compound  space group  system  theory  remark  result
O2 adsorbate on Ir(111) precovered with ethylcyclopentadienyl at an areal density of 1.9 nm⁻²  -  1.61 nm² cell  rev-vdW-DF2  -  net Bader charge on the adsorbate -0.80 e; work function change on adsorption 0.26 eV; highest harmonic wavenumber of the adsorbate 647 cm-1
rutile TiO2  P42/mnm  interstitial Cr  DFT-HSE06  a lower state may be missing; less sure for a partly filled d or f shell; an unsure finite-size correction; the host's gap is unsure; this method missed its lab check  transition level above valence band (+6/+4) 0.71 eV; transition level below conduction band (+6/+4) 2.69 eV
adsorbed PH3 on a fluorinated wz-ZnO (10-10) surface carrying 11.9 F atoms per nm²  -  coverage 0.75 per nm², intact  RPBE-D3//r2SCAN+rVV10  not checked against measurements; the surface is metastable, as it has a lower form; a bond of the surface opens  adsorption energy (negative if bound) -0.74 eV
gas-phase dissociative ionization e⁻ + Nb(NtBu)F2 → Nb(NtBu)F + F⁺ + 2 e⁻  -  -  PBE0-D3(BJ)//ωB97X-D3(BJ)  not checked against measurements  thermochemical threshold energy at 0 K 23.71 eV
substitutional Ti at the Ni site 3.8 Å below the Si-terminated NiSi2(111) surface  -  -  BEEF-vdW on rescaled rev-vdW-DF2 geometries  the same calculation in rev-vdW-DF2 missed its lab check on pure metals; a whole plane shifted sideways, so it may depend on the slab's size  substitution energy (Ti taken from solid Ti, Ni returned to ferromagnetic solid Ni) 1.66 eV
AbA/BcB/AbA/BaB/AbA-stacked 5-layer MoS2  -  sites lettered from the bottom, anions in capitals  optB86b-vdW  not checked against measurements  spacing between the facing atomic planes of layers 1 and 2 (from the bottom) 3.037 Å; spacing between the facing atomic planes of layers 2 and 3 (from the bottom) 3.037 Å; spacing between the facing atomic planes of layers 3 and 4 (from the bottom) 3.059 Å; spacing between the facing atomic planes of layers 4 and 5 (from the bottom) 3.060 Å
P21/c monoclinic phase of ZrO2 with Ge dopants occupying 6.25% of cation sites  -  clamped to the polar phase's (111) plane at -1% biaxial strain, in its own lowest orientation, one quasi-random Zr30Ge2O64 cell  DFT (LDA)  not checked against measurements; the monoclinic phase is strongly distorted  shortest edge of the pseudocubic cell 5.015 Å; middle edge of the pseudocubic cell 5.116 Å; longest edge of the pseudocubic cell 5.311 Å
clean bixbyite In2O3(111) surface  -  Cl atom (bonded to 2 In of the surface) of the adsorbed product of the step HfCl4 → HfCl3* + Cl*, coverage 0.56 per nm²  PBEsol ΔSCF on r2SCAN+rVV10 geometries  its lab check passed, but had no case like this; the product may have lower forms  core-level Cl 2p3/2 binding energy (from the vacuum level of the adsorbate-free surface, calibrated to one measured line) 203.56 eV
free-standing (001) slab of tetragonal (P42/nmc) HfO2 with 6 cation layers  -  indexed on a 3.6 × 3.6 × 5.2 Å cell, with 3 H2O taken up on each face per 25 Å² cell  r2SCAN+rVV10  not checked against measurements; the film left that phase as it relaxed, and what it became depends on the search; some molecules are loosely bound and turn easily; sensitive to the arrangement of H  magnitude of the difference between its faces' vacuum levels 0.04 eV
cubic boron nitride  -  B vacancy next to a N vacancy, charge +2, spin 1, about C3v symmetry  DFT-HSE06  -  net spin on all the B atoms -0.04 electrons; net spin on all the N atoms 2.04 electrons
SiO2(101) (α-cristobalite, single SiOH: 4.9 nm⁻²)  -  surface O atom (bonded to Si, and to Al of the adsorbate; 0.3 Å below the adsorbate-free surface's top heavy atom) beside the adsorbed product of the step O-H* + AlMe2Cl → O-AlMeCl* + CH4, coverage 0.61 per nm²  r2SCAN ΔSCF on r2SCAN+rVV10 geometries  its lab check passed, but had no case like this; the product may have lower forms  core-level O 1s binding energy (from the vacuum level of the adsorbate-free surface, calibrated to one measured line) 536.88 eV; core-level O 1s binding-energy shift (relative to the substrate's own line) -1.09 eV; initial-state part of the O 1s shift (relative to the substrate's own line) -0.99 eV; final-state (screening) part of the O 1s shift (relative to the substrate's own line) -0.10 eV
P + Tl system (two neutral atoms in free space)  -  lowest electronic state found, relative to the separate atoms  scalar-relativistic PBE0  not checked against measurements  interaction energy (0.6 Å apart) 992.1 eV; interaction energy (0.7 Å apart) 597.2 eV; interaction energy (0.8 Å apart) 363.9 eV; interaction energy (0.9 Å apart) 223.5 eV
defect complex of W_Ga and H near the interface of amorphous SiO2 on amorphous InGaZnO4  -  2.7 Å into the amorphous InGaZnO4 from interface 1  HISS  one site in one model; a metastable level in HSE06; the glass itself may hold the carrier; includes a wider rearrangement of the stack; the same calculation in HSE06 missed its lab check  transition level above valence band of amorphous InGaZnO4 (+2/+1) 3.08 eV
diamond cubic Si  Fd-3m  N on Si's site next to Zn on Si's site, charge 0, spin 1/2, about Cs symmetry, nucleus: Si with 4 Si at 2.35 to 2.36 Å, 3.84 Å from the atom with the most spin, mean of 2 alike  DFT-HSE06  the isotropic part lacks core polarization  isotropic ²⁹Si hyperfine coupling a -5.92 MHz; axial ²⁹Si hyperfine coupling b (A∥ = a + 2b) -2.62 MHz
Al1 Cu1  C2/m, monoclinic  antisite Al on the Cu sublattice, the 2a Cu site, cell with β = 125°  r2SCAN + dilute-defect thermodynamics  not checked against measurements  effective formation energy at low temperature (stoichiometric crystal) 0.46 eV
non-crystalline Ga2O3  -  O atom (bonded to 3 Ga; 3.12 Å from the defect) at an O vacancy holding one H (charge -1; as H on metal; the missing O was bonded to 4 Ga; nearest metals Ga at 1.9 Å, Ga at 2.1 Å, Ga at 2.2 Å, Ga at 2.3 Å and Ga at 3.2 Å)  LAK on r2SCAN geometries  such values missed their lab check; a learned potential made the glass; metals trap two of the electrons, and in HSE06 such forms are almost never as stable as charge +1  quadrupole coupling C_Q of ¹⁷O 5.14 MHz
hydroxylated monoclinic ZrO2 (-111) surface with a bridging OH density of 4.5 nm⁻²  -  reaction O-[C3H9Si]* + HfCl4 → O-HfCl3* + [C3H9Si]Cl at a full inhibitor layer of (dimethylamino)trimethylsilane (bound by SiMe3(NMe2) + H* → SiC3H9* + C2H7N; 3.0 per nm²), 1.33 nm² cell  r2SCAN+rVV10  -  Bader charge of the reacting O atom at the transition state -1.38 e; Bader charge of the reacting Si atom at the transition state 2.94 e; Bader charge of the reacting Hf atom at the transition state 2.53 e; Bader charge of the reacting Cl atom at the transition state -0.71 e
polar orthorhombic (Pca21) Hf0.5Zr0.5O2 with La on 6.25% of the cation sites and compensating vacancies on 1.56% of the O sites  -  clamped to the polar phase's (111) plane at -2% biaxial strain, in its own lowest orientation, one quasi-random Hf15Zr15La2O63 cell  r2SCAN+rVV10  -  volume per cation site 33.49 Å³; mean in-plane stress (positive if tensile) -7.5 GPa
nickel-doped Hf0.5Zr0.5O2 in the polar Pca2_1 phase, Ni on 6.25% of cation sites with compensating V_O on 3.12% of O sites  -  stress-free, one quasi-random Hf15Zr15Ni2O62 cell, uniform polarization reversal through the tetragonal structure  r2SCAN+rVV10  the tetragonal structure is distorted  mean travel of the anions relative to the cations 0.494 Å; effective charge of an anion over its travel -1.97 e
hexagonal SiC (4H, P6₃mc) with 1.3×10²¹ In atoms/cm³ occupying 2.78% of the C positions  -  periodic array of neutral dopants, site beside 4 Si (hexagonal), at the undoped r2SCAN lattice, site symmetry 3m, no spin-orbit coupling  TASK on r2SCAN geometries  not checked against measurements; another form is close in energy, and other methods may prefer it  share of the conduction band edge on In 7.5 %; spin splitting of the conduction band edge (minority minus majority) 0.024 eV
reaction HCl + GeH(OH)(GeH3)2 → H2O + GeHCl(GeH3)2 in aqueous solution  -  undissociated molecules at 1 mol/L in pure water, no explicit solvent  PBE0-D3(BJ)/SMD//B3LYP-D4  checked against only a few measurements  Gibbs energy of reaction at 25 °C -60.9 kJ/mol
non-crystalline InGaZnO4  -  O atom (bonded to 1 In and 3 Zn; 2.70 Å from the defect) at interstitial H (charge -1; as H on metal; nearest metals Zn at 1.7 Å, In at 1.9 Å, Zn at 2.6 Å, Zn at 3.4 Å and Ga at 3.4 Å)  LAK on r2SCAN geometries  such values missed their lab check; a learned potential made the glass; usually not the lowest form at this charge  quadrupole coupling C_Q of ¹⁷O 1.30 MHz
germanium (Ge)  -  B substitutional next to a F interstitial, in its lowest form at each charge  DFT-r2SCAN  the pair may not be bound  lowest principal value of the elastic dipole (positive if it expands the crystal) (charge -2, Fermi level at the valence band top) -6.6 eV; middle principal value of the elastic dipole (positive if it expands the crystal) (charge -2, Fermi level at the valence band top) -6.2 eV; highest principal value of the elastic dipole (positive if it expands the crystal) (charge -2, Fermi level at the valence band top) -5.6 eV
Rh on Ta's site in amorphous Ta2N  -  mean over sites  PBEsol on r2SCAN geometries  not checked against measurements; a learned potential made the glass  substitution energy (against bulk Rh and bulk Ta) 0.97 eV